Simulation summary

With r²SCAN, we obtain for RuPd5 (P-62m, hexagonal) (+1.5% [11-20] uniaxial strain) a unit-cell parameter a of 4.744 Å, a c lattice constant of 4.494 Å, a volumetric mass density of 11.88 g/cm^3, an average nearest-neighbor distance of 2.703 Å, a d_min(Pd–first shell) of 2.672 Å and a maximum distance from Pd to its first-shell neighbors of 2.802 Å.

With r2SCAN+rVV10, we obtain for Pb3Zn2Se5 (R3m, rhombohedral) (+2% biaxial strain parallel to (0001)) a unit-cell parameter a of 4.228 Å, a c lattice constant of 53.58 Å, a volumetric mass density of 6.891 g/cm^3, an average nearest-neighbor distance of 2.638 Å, a d_min(Pb–first shell) of 2.870 Å and a maximum distance from Pb to its first-shell neighbors of 2.901 Å.